- TaW4Mo5 (space group #123): DFT (PBEsol) (remark: doubtful: two programs disagree under PBEsol) reflectance at 589 nm 51.27 %, refractive index at 589 nm 3.396, extinction coefficient at 589 nm 2.925, extinction coefficient at 193 nm 2.941
- RbNaMoF6 (space group P312): DFT (PBEsol) shear modulus (Hill average) 8.61 GPa, Young's modulus (Hill average) 22.79 GPa, elastic constant C11 36.89 GPa, elastic constant C12 20.93 GPa, elastic constant C13 15.12 GPa, elastic constant C33 24.06 GPa
- Sr2MgI6 (space group #12): PET-MAD-S 1.6+D3(BJ) (machine-learned potential) energy of formation -1.9 eV/atom
- CdI2-type SiS2, strained +4.5% in shear between [0001] and [11-20]: DFT (PBEsol) calculated band gap 1.2 eV
- Ba8InN4 (space group R-3m): DFT (PBEsol) (remark: doubtful: the average over energy may be far from the value at the Fermi level itself, and can even change the other way) density of states within about 0.4 eV of the Fermi level 0.598 states/eV per atom
- Mg4TiSnO8 (space group #2): HSE06+BSE binding energy of the lowest direct exciton 1.284 eV, energy of the lowest bright exciton 3.482 eV, refractive index at 589 nm with excitons 2.017
- Fe7Cu (space group #225): SevenNet-l3i5 (machine-learned potential) bulk modulus 105 GPa
- Fe6AlGe2 (space group P-62m): hybrid DFT (HSE06) (remark: doubtful: it relaxed to a cell whose proportions differ from the given one's by over 8%) calculated band gap 0.0 eV
- Sc2AsSb (space group #166): DFT (r2SCAN) volume 23 Å³/atom
- Cs2FeBrF6 (space group #139), ferromagnetic: N12-SX calculated band gap 2.5 eV
- Y9Al3SO2 (space group #164): SevenNet-l3i5 (machine-learned potential) energy of formation -1.2 eV/atom
- Ti2VMo2 (space group #166), under 4 GPa: PET-OMAD-S (machine-learned potential) volume 15 Å³/atom